Calculated properties

* Zr3Ti2Si3 (P63/mcm): PBEsol, harmonic PBEsol frequency of the lowest zone-center optical mode (imaginary given as negative) 101 cm^-1, highest Γ-point phonon frequency without LO-TO splitting (PBEsol) 375 cm^-1, min ωph(q) over cell-doubling q (PBEsol, < 0 if imaginary) 84 cm^-1, PBEsol minimum phonon frequency ω_min (negative if imaginary, otherwise set to 0) 0 cm^-1, highest phonon frequency calculated with PBEsol 383 cm^-1, ⟨ωph⟩ from PBEsol 238 cm^-1